* GaInO4Zn in P2/m, F in an interstitial position, cation-ordered structure, total magnetic moment 2 μB for q = +1 and 1 μB for q = 0, metastable configuration at q = 0: HISS (remark: the same atoms are lower as another defect; from an extrapolated curve; such barriers missed their lab check, and real ones can be far lower) classical capture barrier from the configuration-coordinate curves (electron capture at charge +1) 0.72 eV, Marcus capture barrier (electron capture at charge +1) 0.50 eV, classical capture barrier from the configuration-coordinate curves (hole capture at charge 0) 0.05 eV, Marcus capture barrier (hole capture at charge 0) 0.05 eV
* single Ni atom on free-standing graphene with a mono-H-terminated divacancy (4 rim atoms, one H each): r²SCAN+rVV10 (remark: not checked against measurements; a trap on the path costs more to leave; leaving the opening costs more) barrier to pass through the sheet from where it lands 0.32 eV
* α-quartz O2Si, Au at the Si position, charge -2, spin 1/2, about C1 symmetry, nucleus: O with 2 Si at 1.61 to 1.62 Å, 3.49 Å from the atom with the most spin: r²SCAN on HSE06 geometries (remark: in a test radical the isotropic part was over 25% off the all-electron value) isotropic ¹⁷O hyperfine coupling a -4.96 MHz, axial ¹⁷O hyperfine coupling b (A∥ = a + 2b) -1.04 MHz
* initially clean Ag(111) after adsorption of 3.5 I atoms per nm², periodic surface cell, 0.86 nm² in area: r²SCAN+rVV10 (remark: from a provisional projection) mean I-Ag ICOHP (added I bonded to 3 Ag, in an fcc hollow) -0.94 eV, mean I-Ag bond order ICOBI (added I bonded to 3 Ag, in an fcc hollow) 0.18